Simulation summary

| formula | system | method | remark | adsorption energy (negative if bound) [eV] | change in adsorption energy from the clean surface (positive if weaker) [eV] |
|---|---|---|---|---|---|
| SiH2Cl2* on Ni/Si-terminated NiSi(111) precovered with 1.7 CH2CHCH2/nm² | 1.16 nm² cell | RPBE//rev-vdW-DF2 | the same calculation in rev-vdW-DF2 missed its lab check on clean surfaces | 0.21 | 0.00 |